Calculated properties

HCO* on F-precovered Ir(211), 12.8 F nm⁻², A = 1.09 nm² by rev-vdW-DF2 (remark: this method missed its lab check on clean surfaces; the layer rearranges into a higher form than its reference, and a lower one may exist) -> ΔEf (vs. CH4(g), H2O(g), H2(g)) 1.83 eV, change in E_ads with respect to the pristine surface (positive = less strongly bound) 1.18 eV